| crystal | system | method | nearest-neighbour distance from adsorbate Ru to surface Ru [Å] | shortest O–Ru bond length between adsorbate and surface [Å] | shortest O–Si bond length between adsorbate and surface [Å] | shortest C–Ru bond length between adsorbate and surface [Å] | longest C-C bond length in the adsorbate [Å] | maximum Ru-O bond length within the adsorbate [Å] |
|---|---|---|---|---|---|---|---|---|
| Ru(acac)2(CO)2 adsorbed on Ru(10-15) precovered with 5.9 Si per nm² | 1.69 nm² cell, acac: acetylacetonate | rev-vdW-DF2 | 2.88 | 2.35 | 1.85 | 1.90 | 1.51 | 2.21 |